1. InGaZnO4:As (R3m, 11.1% substitution on the Ga site, [As] = 1.4×10²¹ cm⁻³), Ga and Zn in separate layers, periodic neutral dopants, undoped r2SCAN lattice, site symmetry m: r²SCAN (remark: not checked against measurements; another form is close in energy, and other methods may prefer it) ⟨Δa/a⟩ expected on full cell relaxation 0.348 %, strain along the c axis if the cell were allowed to relax 0.220 %, strain ⊥ c expected on cell optimisation 0.412 %, fractional lattice constant change divided by dopant number density 2.55 Å³, computed bandgap shift caused solely by the dopants' lattice strain -0.037 eV
2. distorted cubic TaN(100) without adsorbates, surface Ta atom (bonded to 5 N, and to F of the adsorbate; 0.6 Å below the adsorbate-free surface's top heavy atom; one of 2 alike) beside intact adsorbed BF3, surface concentration Γ = 0.65 nm⁻²: RPBE ΔSCF on r2SCAN+rVV10 geometries (remark: its lab check passed, but had no case like this; the thin slab distorts; the surface is metastable, as it has a lower form; the slab is probably too thin, so it may be 0.4 eV off; its calibration, in a metal, may not carry over) Ta 4f7/2 BE (vs. EF, one-point calibration to experiment) 23.83 eV
3. wurtzite GaN, Mn–Sc complex (Mn_Ga–Sc_Ga), charge +1, spin 3/2, about Cs symmetry, nucleus: Ga with 4 N at 1.93 to 1.98 Å, 3.25 Å from the atom with the most spin, mean of 2 alike: HSE06 spin density integrated over the atom's Voronoi cell 0.005 electrons, spin-up minus spin-down s occupation in the atom's PAW sphere 0.002 electrons, integrated p spin density inside the atomic PAW sphere 0.002 electrons, d-orbital spin population in the atom's PAW sphere 0.002 electrons
4. Co in P63/mmc, cleavage through a sheet of interstitial He in the (0001) plane, 4.78 He per nm² or 1 per 4 primitive cells of the plane, neutral cell, cut between atomic planes 1.98 Å apart: r2SCAN+rVV10 on rescaled PBEsol geometries (remark: not checked against measurements) relaxed ΔW_sep per He atom (bulk-to-surface E_seg, negative if embrittling) -4.77 eV, relative change in relaxed work of separation with respect to the pure crystal -71.3 %, relaxed work of separation W_sep (both surfaces combined) 1.456 J/m2
5. rearranged form of amorphous SiO2 with OH, then modified (added HF: 2.8 per nm²), recoil ejection of SiF2 from the surface, kick along the outward normal to the group SiF2 as a whole, which has 2 Si-O bonds to the surface and whose Si lies 3.09 Å below the highest atom, 1.45 nm² cell at 0 K, one trajectory after a recoil of 20.83 eV: r2SCAN molecular dynamics (remark: a learned potential made the glass) ΔPE at 6.9 fs 1.71 eV, ΔPE at 13.7 fs 4.32 eV, ΔPE at 22.53 fs 6.78 eV, ΔPE at 32.47 fs 8.50 eV, ΔPE at 45.17 fs 9.85 eV, ΔPE at 63.17 fs 11.34 eV
6. zinc-blende Si0.5Ge0.5, P–Sb complex (P_Ge–Sb_Si), an ordered alloy, charge +1, spin 1/2, about C3v symmetry, nucleus: Ge with 4 Si at 2.39 to 2.40 Å, 8.19 Å from the atom with the most spin, mean of 3 alike: HSE06 spin density integrated over the atom's Voronoi cell 0.014 electrons, spin-up minus spin-down s occupation in the atom's PAW sphere 0.003 electrons, integrated p spin density inside the atomic PAW sphere 0.005 electrons
7. clean Pd(111), ordered monolayer of the amine C6H7N (R-NH2 → RNH2*, R = phenyl), 2-molecule cell, 5.09 molecules/nm²: optB88-vdW on rev-vdW-DF2 geometries (remark: not checked against measurements; r2SCAN+rVV10's magnetism here may be an artefact; not every molecule is bonded to the surface; without spin, though the layer may be magnetic) average reaction energy per adsorbate (uncoated surface and gas as reference, negative = favourable) -1.13 eV
8. polar orthorhombic (Pca21) Hf0.5Zr0.5O2 with Sc on 12.5% of the cation sites and compensating vacancies on 3.12% of the O sites, (111) thin film, in-plane biaxial strain +2%, one Hf14Zr14Sc4O62 quasirandom supercell, homogeneous ferroelectric switching along the polar/spacer layer-exchange path: HSE06 on r2SCAN+rVV10 geometries (remark: not checked against measurements; the polar phase is strongly distorted) transition-state energy for polarization switching, relative to the initial polar state 21.9 meV per formula unit
9. Ni/Ni(2 ML)/Ru(0001) (single adatom, pseudomorphic film): transition-state theory on PBEsol (remark: not checked against measurements; it's partly embedded in the top layer; the added element's arrangement is assumed; the prefactor is assumed, and may be tenfold off) hopping rate per path in the easiest direction at 25 °C 6.9e+07 s⁻¹, hopping rate per path in the easiest direction at 100 °C 8.6e+08 s⁻¹, hopping rate per path in the easiest direction at 250 °C 1.6e+10 s⁻¹, hopping rate per path in the easiest direction at 400 °C 9e+10 s⁻¹
10. tetragonal (P42/nmc) Hf0.25Zr0.75O2 with Gd on 6.25% of the cation sites and compensating vacancies on 1.56% of the O sites, stress-free, one quasi-random Zr23Hf7Gd2O63 cell: r2SCAN+rVV10 mean qB(Gd) 2.22 e, mean qB(Zr) 2.69 e, mean qB(Hf) 2.73 e, mean qB(O) -1.36 e
11. gas-phase oxidative addition Rh(C2H4)Cp + HF → RhH(C2H4)CpF: transition-state theory with Eckart tunneling on PBE0-D3(BJ)//ωB97X-D3(BJ) (remark: the same calculation in ωB97M-V missed its lab check on rates; may be far slower at low pressure) log10 of the high-pressure-limit rate constant (cm³ molecule⁻¹ s⁻¹) at 100 °C -15.9, log10 of the high-pressure-limit rate constant (cm³ molecule⁻¹ s⁻¹) at 200 °C -15.4, log10 of the high-pressure-limit rate constant (cm³ molecule⁻¹ s⁻¹) at 300 °C -14.9, log10 of the high-pressure-limit rate constant (cm³ molecule⁻¹ s⁻¹) at 400 °C -14.6
12. hexagonal La2O3, Sn-for-La substitution, charge -2, spin 1/2, about C1 symmetry, nucleus: Sn with 3 O at 2.27 to 2.31 Å, part of the defect and with the most spin: r2SCAN on HSE06 geometries (remark: this charge is never the stable one) spin density integrated over the atom's Voronoi cell 0.397 electrons
13. clean Ta(110), reaction RuCp2 → Ru(C5H5)* + C5H5* (dissociative adsorption), 1.23 nm² surface cell: RPBE//r2SCAN+rVV10 (remark: r2SCAN+rVV10 missed its lab check on barriers; a higher saddle may lie on the way; the saddle covers only a later part of the step; the saddle covers only part of the step) reverse reaction barrier 1.74 eV
14. clean Si(001)-(2×1) with its surface layer replaced by As, reaction Ga (adatom) + As (top layer) → Ga (top layer) + As (adatom) (an adatom's exchange into the top layer), 2.36 nm² surface cell: transition-state theory on rev-vdW-DF2//r2SCAN+rVV10 (remark: not checked against measurements) log10 of the rate constant in s⁻¹ at 400 °C 1.6, log10 of the rate constant in s⁻¹ at 600 °C 4.1, log10 of the rate constant in s⁻¹ at 800 °C 5.7, log10 of the rate constant in s⁻¹ at 1000 °C 6.8
15. 4H-SiC, pair made of a F-for-C substitution and a vanadium-for-Si substitution, 4H polytype, charge +1, spin 3/2, on the hexagonal site of C and the quasi-cubic site of Si, about C1 symmetry, nucleus: Si with 4 C at 1.85 to 1.89 Å, 3.08 Å from the atom with the most spin: r2SCAN on HSE06 geometries (remark: this charge is never the stable one; a state with opposed spins is lower; the ground state is unsure) spin density integrated over the atom's Voronoi cell 0.020 electrons
16. MgAl2O4 in the amorphous state, one N2 molecule, bottleneck geometry for a single cell: centre to nearest atom of the empty glass 1.59 Å, shortest guest–glass separation N···Mg 2.17 Å: r2SCAN+rVV10 (remark: not checked against measurements; a learned potential made the glass; bonds of the glass change; what the saddle joins is unconfirmed; a lower path may be missing; the top is approximate, as no saddle converged) ETS − E_gas for permeation (TS: highest point of the easiest path through the glass, gas: free-gas reference state) 3.79 eV, migration energy Em (deepest site to the peak of the lowest-barrier path across the glass) 3.33 eV, zero-point vibrational energy correction to the permeation barrier height 0.06 eV
17. O vacancy near the interface of amorphous HfO2 on single-layer WS2, 3.2 Å into the amorphous HfO2 from interface 1, total charge 0, reaction: among the atoms of the O vacancy + H2, a step that breaks Hf-H and forms Hf-H: r2SCAN+rVV10 (remark: one path at one site in one model; the start was held apart, and is no minimum; not checked against measurements) reaction energy ΔEr (EFS − EIS) -1.38 eV
18. Au transport along the coincidence interface of Ir(111) with SiO2(0001) (α-quartz, O-terminated), 13:4 coincidence cell, rotation angle 13.9°, SiO2 strained by -0.4% and -0.4%: RPBE (remark: the same calculation in r2SCAN missed its lab check; an idealized interface; may depend on the cell's width) Q ∥ [-101] (incl. any defect formation) 2.66 eV, Q ∥ [1-21] (incl. any defect formation) 2.66 eV, change in diffusion activation energy from bulk to boundary (direction of lowest activation energy) -1.06 eV, effective boundary activation energy with segregation, Qgb + E_seg, minus the bulk activation energy (lowest-Q direction) -2.60 eV
19. the reaction CH3CH2CH3* → CH3CH2CH2* + H* on Co/Si-terminated CoSi2(110): harmonic transition-state theory on rev-vdW-DF2 (remark: this method missed its lab check on barriers) base-10 logarithm of the forward reaction rate constant in s⁻¹ at 200 °C 2.5, base-10 logarithm of the forward reaction rate constant in s⁻¹ at 300 °C 4.1, base-10 logarithm of the forward reaction rate constant in s⁻¹ at 400 °C 5.3, base-10 logarithm of the per-site reverse rate constant in s⁻¹ at 300 °C and unit coverages 5.7, log10 of the reaction probability per gas-surface collision at 300 °C -8.1
20. zinc-blende CdTe in F-43m, vacancy of Cd next to interstitial H, charge -1, atom: Cd with 4 Te at 2.79 to 2.87 Å, 4.5 Å from the defect: PBEsol ΔSCF on r2SCAN geometries (remark: such values missed their lab check, which had only other elements) Cd 3d XPS chemical shift relative to the defect-free host -0.36 eV
21. w-AlN, C–Ca complex (C_N–Ca_Al), charge -1, spin 1/2, about C3v symmetry, nucleus: N with 3 Al at 1.82 to 1.84 Å and 1 Ca at 2.19 Å, 3.59 Å from the atom with the most spin, mean of 3 alike: HSE06 a_iso(¹⁴N) 0.45 MHz, ¹⁴N anisotropic hyperfine constant b (A∥ = a + 2b) 0.31 MHz, ¹⁴N nuclear quadrupole coupling constant -1.19 MHz, EFG asymmetry parameter η 0.10, spin density integrated over the atom's Voronoi cell 0.004 electrons, integrated p spin density inside the atomic PAW sphere 0.002 electrons
22. aqueous cleavage of the Si-Si bond of Si(OH)-Si at a corner of a ten-atom cage cut from silicon and capped with H, as on a (111) face (a cluster model of silicon) by acid hydrolysis with H3O⁺, microsolvated by 3 additional H2O, c(etchant) = 1 mol/L, direct path without an adduct: PBE0-D3(BJ)/SMD//B3LYP-D4 (remark: this method missed its lab check; probably too high, as the hydronium must stay beside the bond) ΔG of the reactant complex vs. separated reactants (25 °C) 21.7 kJ/mol, free-energy barrier from the separated reactants for Si–O bond formation and Si–Si bond cleavage with 3 hydrogen transfers at 25 °C 155.7 kJ/mol, ΔG(separated reactants → product complex) at 25 °C -13.5 kJ/mol
23. hydroxylated (001) surface of monoclinic HfO2 with 7.6 bridging OH groups per nm², band of the O-H stretch of hydrogen-bonded OH bonded to two Hf (the higher in wavenumber of 2 such; one mode per cell) at the reacting site after the step O-H* + MoO2Cl2 → O-MoO2Cl* + HCl, cell area 1.1 nm²: r2SCAN+rVV10 (remark: such values missed their lab check in r2SCAN+rVV10; the product may have lower forms) band position (harmonic approximation) 3346 cm-1, ν̃_harm with H replaced by ²H 2437 cm-1
24. (V_N + H) near the interface of GaN(0001) with overlying Al2O3, depth 1.5 Å in the GaN, Ga-polar (0001) face against Al2O3, interface 1: HISS (remark: one site in one model; includes a wider rearrangement of the stack; its depth differs with its charge; not checked against measurements) E_bind of H (isolated-atom reference, positive = stable against loss of the atom), same charge 0 with and without the atom 2.68 eV, E_bind of H (isolated-atom reference, positive = stable against loss of the atom), same charge -1 with and without the atom 1.85 eV, E_bind of H (isolated-atom reference, positive = stable against loss of the atom), same charge -2 with and without the atom 2.55 eV, H binding energy relative to the gas-phase atom (positive when bound, electron chemical potential at the GaN CBM) 1.86 eV
25. clean Cu2O(111), Br atom (bonded to Cu of the surface) of reacted HBr (split into Br (on Cu) and H (on O)), surface concentration Γ = 0.81 nm⁻²: r2SCAN on r2SCAN+rVV10 geometries (remark: another termination may be more stable; the surface is metastable, as it has a lower form; includes a rearrangement of the slab; other products may be lower) ground-state q_Bader(Br) -0.53 e, atoms-in-molecules (AIM) charge on Br with the core vacancy present and its charge counted 0.10 e, core-hole-induced increase in the adsorbate's Bader electron count (overestimates CT) 0.38
26. N on O's site near the interface of amorphous SiO2 on amorphous InGaZnO4, 0.3 Å into the amorphous SiO2 from interface 1, at a site bonded to 1 In + 1 Si + 1 Zn: HSE06 (remark: one site in one model; its depth differs with its charge) net magnetic moment (spin only) in charge state +5 0.00 Bohr magnetons, d_min of the N atom (bond to O, q = +5) 1.224 angstrom, IAO atomic charge of N for the defect in charge state +5 0.35 e
27. non-crystalline In-Ga oxide of metal composition In:Ga = 1:2, O atom (bonded to 2 In and 2 Ga; to 2 In and 1 Ga without the defect; 2.49 Å from the defect) at interstitial H (charge -1; as H on metal; nearest metals Ga at 1.7 Å, In at 1.9 Å, Ga at 3.0 Å, Ga at 3.3 Å and In at 3.3 Å): HSE06 on r2SCAN geometries (remark: such values missed their lab check; a learned potential made the glass; usually not the lowest form at this charge) ¹⁷O quadrupolar coupling constant C_Q 4.78 MHz
28. initially bare W(110), after adsorbing 7.1 S per nm², reaction S(g) → S(surface), 0.85 nm² cell: RPBE//r2SCAN+rVV10 (remark: r2SCAN+rVV10 missed its lab check) mean reaction energy between zero coverage and this coverage -5.51 eV
29. non-crystalline In-Ga oxide of metal composition In:Ga = 2:1, O atom (bonded to 3 In and 1 Ga; 2.78 Å from the defect) at an O vacancy holding one H (charge +1; as H on metal; the missing O was bonded to 2 In and 1 Ga; nearest metals Ga at 1.9 Å, In at 2.1 Å, In at 2.4 Å, Ga at 3.0 Å and In at 3.1 Å): r²SCAN (remark: not checked against measurements; a learned potential made the glass; without the cell's charged background, about 0.2 eV higher per unit of positive charge; with the core hole its sign may differ) O 1s binding energy shift in the initial-state approximation, relative to the O mean in the pristine film 0.90 eV, initial-state chemical shift of the O 1s XPS binding energy from the same atom's defect-free value 0.27 eV
30. WC in P-6m2, #187, Cd-for-C substitution: r²SCAN q_Bader(Cd) -0.25 e, Cd site moment, m(Cd) 0 Bohr magnetons, defect relaxation volume 16.8 Å³, nearest Cd–W separation 2.41 angstrom, nearest Cd–C separation 2.85 angstrom
31. clean TiN(100), N atom (in C4H13N2Si; bonded to 2 C and Si, and to Ti of the surface) of the adsorbed product of the step SiH(NMe2)3 → SiH(NMe2)2* + NMe2*, surface concentration Γ = 0.86 nm⁻²: r2SCAN ΔSCF on r2SCAN+rVV10 geometries (remark: not checked against measurements; the program warned about the relaxation's electronic state; the product may have lower forms) initial-state part of the N 1s shift (relative to N bonded to 2 C and Si in gaseous SiH(NMe2)3, after adding the adsorbate-free surface's work function) 0.47 eV
32. Ge diffusion along the coincidence interface of Cu(111) with N-terminated WC-type TaN(0001), matched at 4:3 surface cells, rotated by 30°, TaN strained by -0.6% and -0.6%: PBEsol (remark: the same calculation in r2SCAN missed its lab check; an idealized interface) energy barrier for migration along [-101] of the pair formed by Ge on a Cu site and a Cu vacancy 1.02 eV, energy barrier for migration along [1-21] of the pair formed by Ge on a Cu site and a Cu vacancy 1.02 eV